Relaxed structures from a DFT study of interstitial O near the interface of amorphous ZrO2 on amorphous Al2O3

They can include metastable forms and reference structures, such as a clean host or a free molecule. Learned potentials proposed many of the starting structures, and made any amorphous part.

A periodic cell (Al104O317Zr80, charge +1, net moment 1 μB), relaxed in HSE06:
501
Lattice="11 11 0 -11 11 0 0 0 23.5601" pbc="T T T"
O 0.709 4.504 0.1
O 0.724 15.516 0.145
Zr -0.001 6.524 0.189
Zr 0.015 17.542 0.224
Zr 1.147 9.483 0.26
Zr -6.375 13.234 0.434
Zr 4.629 13.218 0.441
Zr 1.103 20.471 0.357
O -1.395 3.049 0.52
O 3.859 5.37 0.509
O -4.062 7.183 0.491
O 6.974 7.196 0.52
O -8.694 11.135 0.516
O 2.328 11.149 0.506
O -1.382 14.068 0.522
O 3.853 16.373 0.512
Zr -2.887 12.788 0.776
Zr 8.096 12.76 0.798
O -1.208 8.073 1.013
Zr -3.103 8.851 1.021
Zr -6.595 9.996 1.036
Zr 7.943 8.866 1.058
Zr 4.428 10.002 1.08
O -1.107 19.153 1.066
O -2.504 10.906 1.344
O -6.688 7.737 1.449
O 1.306 7.678 1.395
O 8.509 10.901 1.388
O 4.296 7.733 1.475
O 1.366 18.634 1.468
O 0.853 1.91 1.633
O -3.574 4.952 1.572
O 0.883 12.941 1.648
O -3.564 15.961 1.595
O -4.792 9.776 1.768
O 6.23 9.777 1.784
Zr -5.613 5.739 1.925
Zr 5.409 5.727 1.925
O -0.812 5.675 2.05
O -6.691 12.026 1.987
O 4.291 12.011 1.996
O -6 14.624 2.04
O 4.995 14.612 2.033
Zr -0.037 3.754 2.141
O -0.802 16.732 2.113
O 0.564 9.993 2.174
Zr 0.019 14.789 2.182
O 0.589 20.95 2.292
O -4.053 12.614 2.531
O 6.909 12.581 2.545
O -7.826 9.812 2.643
O 3.173 9.793 2.716
Zr -8.966 11.59 2.747
Zr 2.028 11.588 2.756
Zr -0.344 8.253 2.869
O 1.647 4.253 2.986
Zr -0.329 19.157 2.999
O -2.539 8.988 3.076
O 8.457 8.967 3.107
O 1.624 15.32 3.105
Zr -2.654 5.349 3.34
O -4.302 6.686 3.349
Zr 3.014 7.855 3.313
Zr -3.586 10.785 3.349
Zr 2.976 18.87 3.264
O 3.95 6.066 3.394
Zr 7.434 10.783 3.437
Zr -2.637 16.332 3.388
O 3.94 17.087 3.385
O -4.31 17.679 3.375
O -1.476 3.596 3.614
Zr -5.794 13.304 3.599
Zr 5.179 13.33 3.612
O -1.475 14.553 3.589
O 1.21 7.125 3.854
O 1.222 18.125 4.004
O -7.709 12.571 4.112
O 3.285 12.561 4.115
O 9.061 11.758 4.182
O -3.987 14.914 4.191
O 6.996 14.948 4.215
O -1.543 6.978 4.26
O -1.982 11.637 4.265
O -1.558 17.989 4.332
Zr 2.741 4.751 4.504
O -4.844 9.64 4.492
O 6.064 9.566 4.453
O -10.012 11.734 4.462
O 0.981 11.704 4.476
Zr 2.735 15.899 4.632
O -0.014 9.072 4.746
O -6.508 14.816 4.737
O 4.47 14.861 4.735
Zr 7.52 7.947 4.854
Zr -3.482 7.969 4.854
O -0.088 20.022 4.923
Zr -2.61 13.467 5.024
Zr 8.352 13.526 5.041
O -7.461 8.413 5.087
O -4.508 12.486 5.129
O 6.503 12.46 5.132
O 3.48 8.246 5.258
Zr 10.396 10.864 5.509
O 1.755 3.334 5.636
O 8.492 9.695 5.634
Zr -0.602 10.787 5.582
O -3.414 6.033 5.707
Zr 0.128 7.154 5.664
O 1.836 14.353 5.664
O -3.375 16.982 5.661
O -2.355 9.449 5.773
Zr 0.049 18.146 5.937
O 1.747 5.863 5.954
Zr -8.64 12.378 5.975
Zr 2.33 12.364 5.972
Zr -5.012 15.686 5.954
Zr 5.908 15.759 5.993
Zr 4.855 9.472 6.149
O 1.708 16.89 6.149
Zr -6.162 9.452 6.16
O -0.96 1.96 6.277
O -6.808 11.429 6.344
O 4.171 11.413 6.312
O -0.936 12.897 6.284
O -0.688 16.213 6.279
O -0.699 5.464 6.502
O 4.348 5.843 6.492
O 4.223 16.892 6.454
O -4.511 8.303 6.612
O 6.569 8.333 6.636
O -3.178 3.57 6.699
O -3.172 14.502 6.665
O 1.303 10.834 6.812
O -9.692 10.872 6.77
Zr 0.8 4.165 7.229
O 0.991 8.09 7.204
O -5.957 14.259 7.202
O 4.967 14.26 7.205
Zr 0.803 15.12 7.237
Zr 2.973 6.943 7.337
O 1.162 19.085 7.387
Zr -5.176 12.372 7.489
Zr 5.758 12.404 7.498
Zr -2.371 16.299 7.513
Zr -2.501 5.389 7.575
Zr 7.866 9.718 7.567
O -1.034 10.425 7.644
O 9.951 10.48 7.577
O -3.172 11.766 7.62
O 7.805 11.838 7.65
Zr -3.11 9.51 7.672
Zr 2.944 17.882 7.666
O -1.575 18.326 7.671
O 1.672 2.35 7.93
O -7.201 8.724 7.946
O 3.846 8.747 7.881
O 5.87 10.338 7.929
O 1.639 13.304 7.918
O -4.42 16.335 7.935
O -4.558 5.321 7.968
O -2.105 7.538 7.978
O -5.12 10.308 7.97
Zr -1.404 1.65 8.252
Zr -1.423 12.571 8.251
O -0.882 3.76 8.437
O 1.847 5.404 8.427
O -0.924 14.737 8.405
Zr 0.763 20.847 8.416
Zr 0.778 9.806 8.478
O 1.599 16.462 8.538
O 4.073 11.972 8.945
O -6.888 12.004 8.977
Zr 5.149 15.227 9.039
Zr -5.708 15.277 8.977
O 2.111 7.832 9.244
O -4.731 13.449 9.239
O 6.209 13.413 9.253
O 4.136 17.059 9.448
O 0.057 0.764 9.509
O 8.419 9.294 9.485
Zr -6.631 10.027 9.533
Zr 4.342 9.986 9.542
O 0.049 11.736 9.534
O -2.428 5.564 9.603
O 4.212 6.092 9.569
O -2.332 16.584 9.562
O 3.456 3.519 9.702
O -2.587 9.49 9.667
O -8.767 10.451 9.744
O 3.269 14.627 9.734
O 2.234 10.471 9.812
Zr -8.733 12.684 9.779
Zr 2.27 12.736 9.785
Zr -1.492 18.455 9.893
Zr -1.637 7.512 10.015
O 0.11 19.707 10.017
O -2.009 2.197 10.111
O -0.003 8.791 10.15
O -1.988 13.188 10.116
O -5.205 8.526 10.201
O 5.849 8.501 10.197
O 1.842 7.223 10.339
O 2.329 18.395 10.316
Zr 2.437 5.085 10.376
Zr 2.209 16.313 10.47
O 1.007 3.705 10.635
Zr -1.407 4.111 10.633
Zr -1.331 15.076 10.611
O 0.882 14.729 10.658
O 5.791 10.909 10.774
O -5.212 10.995 10.785
O -0.5 6.069 11.149
Zr -6.521 7.299 11.105
Zr -5.483 12.945 11.056
Zr 5.591 12.879 11.105
O 5.599 15.037 11.077
O -5.335 15.115 11.061
O -0.328 17.078 11.095
Zr 4.733 7.201 11.184
Zr 7.355 9.654 11.194
O 3.563 8.878 11.294
Zr -3.743 9.705 11.281
O -7.34 9.138 11.445
Zr -0.785 0.901 11.454
Zr -0.818 11.893 11.454
O -7.373 12.64 11.486
O 3.682 12.632 11.475
O -2.489 18.888 11.594
Zr 1.568 19.938 11.574
O -2.639 7.897 11.669
Zr 1.454 9.03 11.711
O 1.263 1.432 11.79
O 1.286 12.428 11.774
O 8.236 11.378 11.909
O -2.766 11.398 11.981
O -2.775 4.46 12.147
O 3.214 5.991 12.115
O -0.785 2.802 12.227
O -4.861 6.564 12.236
O -2.657 15.468 12.168
O 3.263 16.908 12.209
Al -4.491 4.834 12.291
O 6.32 6.526 12.253
O -0.795 13.745 12.258
Al -4.368 15.766 12.312
O -0.048 21.118 12.265
Al 0.917 3.21 12.372
O -0.084 10.143 12.385
Al 0.907 14.183 12.38
Al -0.253 6.27 12.888
Al 2.729 12.238 12.934
O 6.451 13.097 12.925
O -4.579 13.154 12.89
Al -0.187 17.284 12.863
O 1.098 7.487 13.028
Al -8.3 12.222 12.954
O 1.159 18.471 13.018
Al -3.337 18.376 13.135
O 0.701 4.81 13.238
Al -3.507 7.368 13.172
O -4.087 9.127 13.234
O 7.009 9.104 13.153
O 0.697 15.787 13.234
O -8.899 10.457 13.412
O 2.112 10.454 13.405
Al -2.902 12.392 13.526
Al 8.103 12.354 13.501
O 2.229 2.924 13.556
O 2.216 13.897 13.572
O -1.917 6.321 13.716
O -1.84 17.347 13.708
Al 2.749 6.596 13.78
O 4.23 11.646 13.836
O -6.786 11.657 13.845
O 9.83 11.781 13.81
Al 2.768 17.581 13.817
O -1.196 11.789 13.894
Al 0.309 21.682 14.036
O -4.393 4.619 14.051
Al -2.609 4.57 14.14
O -7.432 8.189 14.142
O 3.571 8.195 14.095
Al 0.283 10.723 14.119
O -4.327 15.633 14.071
Al -2.538 15.591 14.177
O -2.354 2.835 14.43
Al -7.433 10.018 14.447
Al 5.619 12.529 14.403
Al -5.409 12.574 14.369
Al 3.589 10.019 14.45
O -2.353 13.855 14.47
O 4.408 5.878 14.587
O -4.005 11.523 14.712
O 7.029 11.462 14.699
O 4.375 16.865 14.677
Al 6.864 9.688 14.829
Al 1.514 4.093 14.853
O -4.245 7.299 14.935
O 6.803 7.346 14.903
Al -4.175 9.758 14.878
Al 1.515 15.089 14.862
O 0.849 1.207 15.057
Al -0.784 2.135 15.071
O 0.85 12.204 15.104
Al -0.793 13.142 15.117
O 1.973 5.839 15.248
Al -6.097 7.537 15.2
Al 4.926 7.544 15.156
Al -5.583 15.639 15.292
Al 5.395 15.615 15.313
O 1.944 16.833 15.266
O 5.184 9.496 15.407
O -0.209 9.655 15.429
O -0.201 20.66 15.389
O -0.183 3.842 15.496
O -5.839 9.511 15.469
O -5.793 13.847 15.547
O -0.183 14.851 15.511
O 5.216 13.813 15.562
O -2.805 9.195 15.843
O 8.228 9.188 15.832
O -2.588 5.203 15.98
O -7.972 10.786 15.967
O 3.051 10.785 15.968
O -2.561 16.237 15.986
Al -2.816 7.315 16.088
Al -2.787 18.324 16.093
O 2.364 3.187 16.175
Al -8.839 12.332 16.227
Al 2.181 12.335 16.243
O 2.37 14.185 16.188
O -1.046 7.091 16.394
O -1.017 18.103 16.4
Al 9.32 10.431 16.538
O -1.379 12.228 16.516
O 9.614 12.23 16.473
Al -0.79 5.185 16.62
Al -1.699 10.428 16.56
Al -0.763 16.208 16.642
Al 0.027 8.461 16.712
Al 0.056 19.48 16.683
O 4.336 7.357 16.813
O -6.695 7.355 16.858
Al 2.22 6.25 16.992
O -5.162 15.909 17.047
Al 2.243 17.256 17.005
O 5.828 15.875 17.066
Al -6.68 10.312 17.182
Al 4.326 10.311 17.197
Al -5.522 13.42 17.315
Al 5.484 13.414 17.334
O 1.616 18.93 17.349
O 1.608 7.926 17.352
O -5.738 11.748 17.45
Al -3.386 4.664 17.515
O 5.278 11.738 17.455
O -3.778 13.868 17.537
O 7.229 13.851 17.548
Al -3.378 15.681 17.514
O 0.676 5.525 17.554
O 0.695 16.528 17.582
O -3.66 7.142 17.674
Al -2.519 12.67 17.748
Al 8.499 12.663 17.737
O -3.638 18.148 17.67
O -0.681 9.701 17.838
O -3.013 10.994 17.799
O 8.013 10.985 17.795
O -0.645 20.722 17.812
O -8.574 12.539 17.935
Al 2.502 3.38 17.964
Al -5.4 7.622 17.998
Al 5.617 7.615 17.97
O 2.434 12.533 17.95
Al 2.5 14.38 17.98
O -1.449 4.366 18.116
O 3.151 5.186 18.064
O -1.447 15.38 18.123
O 3.155 16.173 18.083
O -5.487 9.347 18.197
O 5.532 9.34 18.178
O -8.045 10.072 18.413
O 2.961 10.066 18.417
Al 4.857 4.981 18.607
O -6.638 14.171 18.553
O 4.359 14.153 18.57
Al 4.858 15.967 18.623
Al 2.107 8.656 18.894
Al -4.139 10.241 18.88
Al 6.876 10.24 18.872
Al 2.104 19.662 18.892
O 1.13 3.56 19.134
Al 0.105 5.059 19.237
O 1.126 14.553 19.151
O -1.878 2.031 19.313
O -3.41 5.111 19.262
O -5.714 6.569 19.345
O 5.288 6.581 19.329
O -1.884 13.043 19.316
O -3.411 16.123 19.262
Al 0.11 16.063 19.257
Al -2.995 6.95 19.441
Al -0.344 10.375 19.442
Al -8.367 11.516 19.446
Al -2.982 17.959 19.442
Al -0.34 21.375 19.433
Al 2.638 11.508 19.46
O -1.265 6.829 19.665
O -3.352 8.844 19.658
O 7.669 8.85 19.659
O -1.256 17.83 19.682
Al -2.22 3.811 19.765
O -10.186 11.634 19.754
O 0.816 11.629 19.765
Al -2.222 14.823 19.772
O 0.649 8.977 19.853
O 0.644 19.976 19.858
O 1.086 6.216 20.248
O 3.006 7.914 20.195
O 3.003 18.917 20.191
O -4.345 11.414 20.265
O 6.665 11.412 20.26
O 1.089 17.215 20.266
Al 0.938 2.319 20.381
Al 0.944 13.313 20.395
O -5.715 15.426 20.421
O 5.291 15.41 20.424
O -8.303 13.018 20.458
O 2.7 13.006 20.476
Al -0.019 7.548 20.631
O -1.601 10.762 20.582
O 9.412 10.761 20.588
Al -7.08 14.227 20.591
Al 3.923 14.216 20.601
O -0.779 4.194 20.736
Al -2.776 12.26 20.692
Al 8.234 12.251 20.698
Al -0.011 18.55 20.652
O 3.702 10.642 20.775
O -7.31 10.653 20.772
O -0.79 15.207 20.756
Al 2.663 6.311 21.047
O -3.236 14.006 21.001
O 7.784 13.998 21.015
Al 2.669 17.312 21.05
Al -5.262 6.047 21.118
Al 5.747 6.058 21.109
O -3.747 6.972 21.146
O -3.739 17.979 21.142
O 2.944 4.541 21.378
Al -3.799 8.706 21.353
Al 7.226 8.71 21.358
Al -7.075 8.912 21.359
Al 3.952 8.898 21.356
Al -5.769 11.293 21.439
Al 5.245 11.28 21.446
O 2.95 15.538 21.381
O 5.642 9.373 21.64
O -5.992 13.227 21.601
O 5.015 13.209 21.606
O -5.381 9.373 21.653
Al -4.662 14.444 21.822
Al 6.345 14.426 21.824
O -6.643 6.936 21.894
O 4.369 6.943 21.893
O 0.416 2.39 22.098
O 0.436 13.415 22.112
O 0.068 8.064 22.335
Al -1.547 10.613 22.34
Al 9.463 10.604 22.344
O 0.071 19.059 22.361
O -4.598 5.039 22.516
O -2.576 12.023 22.467
O 8.413 11.999 22.481
O -4.584 16.057 22.52
Al -0.685 3.836 22.551
O -2.694 9.289 22.589
O 8.331 9.273 22.606
Al -0.67 14.853 22.572
O 2.019 6.401 22.772
O 2.012 17.397 22.775
O -1.626 5.474 22.929
O 0.023 10.929 23.024
O -1.604 16.498 22.965
Al 2.494 4.55 23.149
O -7.868 8.889 23.056
O 3.164 8.891 23.055
O 0.012 21.918 23.067
O -5.93 11.345 23.223
O 5.085 11.322 23.236
Al 2.5 15.555 23.153
Al 1.259 1.529 23.468
O 2.757 2.777 23.454
Al -3.293 5.684 23.499
Al 3.53 7.086 23.53
Al 1.281 12.553 23.48
O -4.452 13.703 23.491
O 6.548 13.687 23.495
O 2.771 13.784 23.457
Al -3.28 16.691 23.519
Al 3.519 18.09 23.529

A periodic cell (Al104O317Zr80), relaxed in HSE06:
501
Lattice="11 11 0 -11 11 0 0 0 23.5601" pbc="T T T"
O 0.703 4.515 0.139
O 0.703 15.5 0.146
Al 3.287 18.129 0.076
Zr 0.013 6.547 0.211
Zr 0.02 17.545 0.167
Zr 1.103 9.475 0.374
Zr -6.386 13.239 0.44
Zr 4.613 13.224 0.434
Zr 1.083 20.457 0.383
O -1.403 3.075 0.527
O 3.83 5.365 0.516
O -3.979 7.214 0.513
O 7.095 7.231 0.496
O 2.294 11.15 0.539
O -1.402 14.071 0.516
O -8.723 11.14 0.575
O 3.737 16.409 0.551
Zr -2.897 12.784 0.804
Zr 8.104 12.785 0.803
O -1.062 8.205 1.045
Zr -3.035 8.876 1.049
Zr 8.032 8.878 1.047
Zr -6.567 9.986 1.04
Zr 4.449 9.985 1.046
O -0.93 19.253 1.054
O 1.628 18.557 1.269
O 1.403 7.617 1.447
O 4.343 7.719 1.445
O -6.652 7.76 1.431
O -2.477 10.923 1.386
O 8.532 10.924 1.398
O -3.594 4.971 1.614
O -3.577 15.968 1.603
O 0.833 1.931 1.675
O -4.747 9.796 1.748
O 6.278 9.763 1.733
O 0.855 12.947 1.659
Zr 5.364 5.718 1.945
Zr -5.655 5.775 1.894
O -6.679 12.048 1.994
O 4.337 12.022 1.991
O -6.013 14.636 2.046
O 4.976 14.632 2.001
O -0.808 5.778 2.111
O -0.781 16.833 2.109
Zr -0.035 3.795 2.175
Zr -0.008 14.806 2.162
O 0.613 9.926 2.307
O 0.712 20.811 2.368
O 3.201 9.809 2.637
O -4.068 12.615 2.565
O 6.951 12.615 2.586
O -7.723 9.849 2.687
Zr -8.957 11.573 2.764
Zr 2.025 11.585 2.76
Zr -0.366 8.118 2.996
O 1.597 4.308 3.064
O 8.48 8.929 3.101
O -2.536 8.962 3.108
O 1.586 15.303 3.1
Zr -0.344 19.038 3.061
Zr 2.972 7.87 3.244
Zr 2.979 18.899 3.235
Zr -2.72 5.344 3.42
O 3.918 6.079 3.381
O -4.34 6.702 3.378
O 6.657 6.674 3.387
Zr -3.603 10.776 3.385
Zr 7.399 10.759 3.369
Zr -2.701 16.333 3.409
O 3.935 17.111 3.376
O -1.526 3.579 3.599
Zr -5.833 13.33 3.616
Zr 5.157 13.372 3.602
O -1.518 14.581 3.562
O 1.266 18.046 3.888
O 1.226 7.087 3.979
O -7.743 12.587 4.108
O 3.277 12.557 4.108
O -1.993 11.693 4.232
O 9.01 11.66 4.22
O -4.035 14.937 4.221
O 6.929 14.911 4.221
O -1.576 6.978 4.358
O -1.598 17.947 4.381
O -4.907 9.621 4.467
O 6.107 9.594 4.473
O -10.037 11.698 4.469
O 0.957 11.737 4.469
Zr 2.699 4.867 4.586
Zr 2.65 15.978 4.614
O -6.566 14.854 4.745
O 4.393 14.899 4.696
Zr 7.481 7.947 4.885
Zr -3.507 7.96 4.887
O -0.054 9.024 4.885
O -0.064 19.938 4.95
Zr -2.656 13.491 5.023
Zr 8.318 13.452 5.001
O -7.531 8.399 5.106
O 3.509 8.404 5.08
O -4.548 12.489 5.147
O 6.436 12.469 5.163
Zr -0.628 10.835 5.547
Zr 10.392 10.798 5.535
O 1.745 3.362 5.644
O -3.447 5.947 5.67
O -2.478 9.577 5.731
O 8.552 9.557 5.706
O 1.823 14.389 5.663
O -3.45 16.99 5.724
Zr 0.184 7.19 5.896
Zr -8.69 12.39 5.972
Zr 2.31 12.382 5.968
Zr -5.11 15.727 6.012
Zr 5.811 15.767 5.972
O 1.754 5.864 6.136
Zr -6.229 9.457 6.127
Zr 4.799 9.455 6.149
Zr -0.091 18.144 6.082
O -1.003 1.894 6.248
O 1.611 16.928 6.166
O -6.862 11.433 6.296
O 4.125 11.405 6.311
O -0.988 12.94 6.274
O -0.77 16.163 6.289
O -0.73 5.397 6.442
O 4.291 5.927 6.476
O 4.158 16.904 6.451
O -4.564 8.32 6.609
O -3.231 3.455 6.694
O 6.519 8.335 6.654
O -3.247 14.478 6.693
O -9.723 10.866 6.788
O 1.248 10.867 6.792
O -6.086 14.267 7.228
O 4.901 14.266 7.175
Zr 0.759 15.121 7.228
Zr 0.788 4.169 7.252
O 1.337 8.12 7.338
Zr 5.749 12.416 7.437
O 1.118 19.095 7.449
Zr -2.512 5.18 7.506
Zr -5.257 12.406 7.46
Zr -2.454 16.242 7.545
Zr -3.213 9.661 7.623
Zr 7.82 9.715 7.587
O -1.098 10.508 7.596
O 9.931 10.459 7.602
O -3.239 11.813 7.637
O 7.789 11.815 7.637
Zr 3.011 6.88 7.685
Zr 2.881 17.905 7.683
O -1.552 18.266 7.674
O -2.366 7.519 7.774
O -0.93 7.72 7.807
O 1.617 2.35 7.921
O -5.187 10.346 7.931
O 5.837 10.374 7.916
O 1.596 13.316 7.914
O -4.561 5.281 7.95
O -7.236 8.738 7.951
O 3.88 8.71 7.961
O -4.507 16.268 7.998
Zr -1.422 1.607 8.239
Zr -1.46 12.6 8.255
O -0.942 3.706 8.372
Zr 0.681 9.798 8.435
O -0.965 14.731 8.425
O 1.641 5.472 8.54
O 1.572 16.445 8.543
Zr 0.755 20.871 8.469
O -7 11.989 8.893
O 4.024 12.011 8.913
Zr 5.106 15.219 9.014
Zr -5.837 15.222 9.055
O -4.823 13.399 9.249
O 6.182 13.429 9.208
O 4.118 17.053 9.43
O 0.032 0.741 9.513
O -2.295 5.582 9.508
O 4.162 6.062 9.473
O 8.382 9.242 9.475
Zr -6.674 10.032 9.534
Zr 4.331 10.046 9.53
O 0.008 11.732 9.526
O -2.557 9.433 9.58
O -2.368 16.577 9.576
O 2.197 10.402 9.733
O 3.265 3.643 9.779
O -8.788 10.414 9.817
Zr 2.254 12.734 9.765
Zr -8.695 12.781 9.777
O 3.239 14.624 9.765
Zr -1.511 18.433 9.925
Zr -1.543 7.492 9.963
O 0.077 19.709 10.047
O -2.008 2.2 10.104
O 0.105 8.711 10.113
O -2.046 13.184 10.121
O -5.2 8.51 10.159
O 5.789 8.52 10.192
O 2.352 7.405 10.337
O 2.314 18.395 10.28
Zr 2.217 5.338 10.49
Zr 2.175 16.32 10.478
Zr -1.356 4.083 10.615
Zr -1.372 15.055 10.627
O 0.852 3.791 10.655
O -5.186 10.959 10.706
O 5.864 10.97 10.673
O 0.841 14.744 10.655
O 5.62 15.057 11.049
O -0.397 6.109 11.129
Zr -6.5 7.277 11.077
Zr 4.492 7.315 11.124
Zr -5.351 12.896 11.142
Zr 5.596 12.899 11.083
O -5.359 15.042 11.086
O -0.351 17.077 11.107
Zr 7.309 9.627 11.185
Zr -3.716 9.657 11.219
O -7.315 9.105 11.449
O 3.682 9.168 11.448
Zr -0.775 0.877 11.452
Zr -0.804 11.849 11.459
O -7.267 12.626 11.466
O 3.696 12.586 11.451
O -2.569 7.88 11.619
Zr 1.579 8.962 11.589
O -2.525 18.866 11.599
Zr 1.581 19.943 11.563
O 1.323 1.475 11.73
O 1.294 12.438 11.742
O 8.265 11.34 11.906
O -2.782 11.374 11.955
O -2.73 4.481 12.116
O -0.791 2.749 12.249
O 3.282 5.908 12.222
O -4.819 6.571 12.202
O 6.194 6.578 12.212
O -2.725 15.476 12.154
O 3.269 16.925 12.197
Al -4.451 4.84 12.26
O -0.039 10.123 12.315
O -0.81 13.726 12.253
Al -4.446 15.849 12.29
O -0.01 21.133 12.28
Al 0.907 3.205 12.366
Al 0.891 14.176 12.367
Al -0.211 6.297 12.886
Al -8.247 12.24 12.916
Al 2.736 12.221 12.916
O 6.473 13.098 12.899
Al -0.204 17.283 12.874
O 1.16 7.468 13.029
O -4.52 13.125 12.966
O 1.156 18.463 13.013
Al -3.454 7.365 13.137
Al -3.421 18.364 13.118
O 0.691 4.8 13.236
O -4.035 9.118 13.19
O 6.987 9.115 13.154
O 0.688 15.782 13.226
O -8.871 10.493 13.404
O 2.118 10.477 13.414
Al 8.124 12.345 13.485
Al -2.877 12.357 13.534
O 2.214 13.89 13.548
O 2.22 2.907 13.556
O -1.888 6.33 13.699
O -1.872 17.334 13.697
Al 2.768 6.59 13.818
O -6.745 11.66 13.839
O 4.244 11.659 13.835
O 9.836 11.763 13.834
Al 2.771 17.594 13.807
O -1.176 11.758 13.87
O -4.363 4.637 14.024
Al -2.579 4.573 14.126
O 3.579 8.195 14.123
Al -10.667 10.69 14.052
Al 0.318 10.684 14.073
O -4.359 15.648 14.052
Al -2.573 15.573 14.138
O -7.441 8.201 14.151
O -2.345 2.837 14.421
Al -7.415 10.03 14.439
Al 3.593 10.025 14.434
Al -5.369 12.543 14.427
Al 5.636 12.541 14.385
O -2.337 13.842 14.461
O 4.398 5.883 14.675
O -3.963 11.479 14.737
O 7.041 11.473 14.69
O 4.4 16.883 14.659
Al 6.867 9.701 14.825
Al 1.525 15.077 14.846
Al 1.517 4.084 14.853
O -4.222 7.325 14.916
O 6.794 7.343 14.901
Al -4.144 9.71 14.855
O 0.848 1.204 15.087
Al -0.782 2.129 15.078
O 0.852 12.194 15.098
Al -0.775 13.124 15.104
Al -6.087 7.551 15.194
Al 4.927 7.553 15.183
O 1.965 16.821 15.25
O 1.956 5.827 15.264
Al -5.58 15.636 15.308
Al 5.423 15.634 15.292
O -5.816 9.508 15.447
O 5.196 9.508 15.423
O -0.193 9.644 15.411
O -0.183 20.651 15.389
O -0.179 3.837 15.502
O 5.24 13.836 15.538
O -0.166 14.832 15.505
O -5.774 13.843 15.564
O -2.779 9.181 15.845
O 8.233 9.189 15.825
O -2.579 5.21 15.972
O -7.948 10.796 15.961
O 3.056 10.777 15.962
O -2.569 16.219 15.975
Al -2.803 7.312 16.092
Al -2.788 18.318 16.079
O 2.373 3.188 16.183
Al -8.825 12.334 16.232
Al 2.189 12.324 16.229
O 2.39 14.177 16.172
O -1.03 7.084 16.397
O -1.017 18.091 16.386
Al -1.683 10.423 16.549
Al 9.324 10.431 16.532
O -1.381 12.222 16.506
O 9.612 12.231 16.483
Al -0.778 5.185 16.623
Al -0.767 16.188 16.615
Al 0.043 8.46 16.699
Al 0.055 19.468 16.679
O 4.344 7.389 16.846
O -6.674 7.367 16.855
Al 2.22 6.24 17.002
Al 2.24 17.242 16.991
O -5.153 15.895 17.066
O 5.839 15.884 17.057
Al -6.662 10.315 17.179
Al 4.343 10.308 17.179
Al -5.514 13.432 17.331
Al 5.488 13.429 17.312
O 1.62 18.918 17.338
O 1.612 7.915 17.357
O -5.731 11.759 17.431
O 5.269 11.757 17.422
Al -3.375 4.664 17.508
O -3.767 13.858 17.547
O 7.233 13.855 17.533
Al -3.366 15.668 17.512
O 0.698 16.504 17.547
O 0.684 5.509 17.568
O -3.652 7.149 17.679
Al 8.493 12.663 17.741
O -3.633 18.158 17.669
O -0.66 9.702 17.828
O -2.991 10.978 17.817
O 8.017 10.982 17.802
Al -2.51 12.658 17.752
O -0.646 20.716 17.807
O -8.563 12.54 17.944
O 2.447 12.533 17.939
Al 2.504 3.38 17.975
Al -5.391 7.63 18.005
Al 5.629 7.636 17.991
Al 2.51 14.377 17.965
O -1.448 4.37 18.118
O 3.161 5.185 18.077
O -1.441 15.369 18.113
O 3.168 16.171 18.068
O -5.466 9.357 18.197
O 5.548 9.361 18.196
O -8.034 10.072 18.399
O 2.972 10.06 18.409
Al 4.869 4.989 18.621
O -6.632 14.172 18.576
O 4.38 14.163 18.578
Al 4.875 15.98 18.625
Al 2.115 8.653 18.894
Al -4.114 10.228 18.901
Al 6.901 10.234 18.893
Al 2.121 19.655 18.876
O 1.134 14.542 19.137
O 1.134 3.551 19.155
Al 0.107 5.051 19.248
Al 0.118 16.05 19.226
O -1.897 2.051 19.318
O -3.415 5.109 19.253
O 5.303 6.588 19.343
O -1.889 13.043 19.325
O -3.403 16.117 19.258
O -5.714 6.58 19.357
Al -0.335 10.37 19.438
Al 2.649 11.502 19.445
Al -2.98 17.953 19.442
Al -0.329 21.376 19.423
Al -3.008 6.94 19.46
Al -8.351 11.505 19.45
O -1.276 6.829 19.687
O -3.353 8.831 19.694
O 7.679 8.844 19.68
O -1.253 17.822 19.655
Al -2.225 3.825 19.774
O -10.173 11.631 19.761
O 0.827 11.624 19.755
Al -2.214 14.823 19.774
O 0.657 19.977 19.834
O 0.652 8.97 19.854
O 1.089 6.216 20.242
O 3.011 7.912 20.199
O 1.114 17.222 20.182
O 3.019 18.918 20.175
O -4.337 11.41 20.277
O 6.673 11.415 20.269
Al 0.96 2.308 20.402
Al 0.96 13.306 20.389
O -5.704 15.433 20.434
O 5.305 15.428 20.447
O -8.285 13.005 20.471
O 2.714 12.998 20.464
Al -0.018 7.544 20.639
O -1.585 10.771 20.587
O 9.423 10.784 20.573
Al -7.067 14.224 20.59
Al 3.94 14.211 20.58
Al 0.005 18.539 20.605
Al -2.772 12.264 20.709
Al 8.231 12.273 20.707
O -0.775 15.213 20.746
O -0.788 4.214 20.75
O -7.296 10.634 20.765
O 3.712 10.636 20.767
Al 2.662 6.307 21.046
O -3.215 14.018 21.03
O 7.785 14.023 21.037
Al 2.678 17.303 21.017
Al 5.745 6.064 21.128
O -3.732 17.968 21.149
Al -5.309 6.069 21.174
O -3.768 6.953 21.169
O 2.946 4.533 21.38
Al -3.798 8.688 21.393
Al 7.234 8.698 21.381
Al -7.075 8.88 21.387
Al 3.945 8.898 21.372
Al -5.769 11.282 21.445
Al 5.246 11.284 21.439
O 2.956 15.521 21.356
O -5.979 13.228 21.601
O 5.026 13.215 21.598
O -5.378 9.364 21.689
O 5.645 9.364 21.661
Al -4.655 14.447 21.839
Al 6.339 14.45 21.839
O -6.703 6.946 21.937
O 4.359 6.94 21.907
O 0.419 2.406 22.113
O 0.424 13.399 22.103
O 0.064 8.047 22.345
Al -1.536 10.615 22.343
Al 9.486 10.628 22.323
O 0.043 19.044 22.31
O -2.583 12.012 22.485
O 8.429 12.014 22.484
O -4.594 16.062 22.545
Al -0.686 3.853 22.565
O -4.637 5.053 22.584
O -2.667 9.283 22.6
O 8.366 9.291 22.594
Al -0.68 14.84 22.56
O 1.933 17.343 22.674
O 2.003 6.39 22.761
O -1.619 5.491 22.967
O -1.603 16.485 22.958
O -7.913 8.921 23.052
O 3.143 8.892 23.07
O 0.011 10.924 23.074
Al 2.474 15.544 23.125
O 0.015 21.939 23.083
Al 2.481 4.544 23.151
O 5.064 11.331 23.22
O -5.951 11.353 23.225
O 2.75 13.774 23.446
Al 1.236 1.533 23.507
O 2.74 2.773 23.468
Al -3.289 5.682 23.54
Al 3.498 7.087 23.539
Al 1.253 12.542 23.49
O -4.457 13.702 23.507
O 6.546 13.682 23.502
Al -3.271 16.681 23.528
